First-principles data

Compound, Symmetry, Method, Remark, Effective mass of electrons [m_e]
MgTl2SiTe2Se2, C2, LDA, doubtful: the gap is so narrow that the bands may be inverted, 0.22